Si: silicon with 1 B and 3 N added, and 3 Si removed, structure acd7cf; PBEsol; total energy change from the initial state: -0.63 eV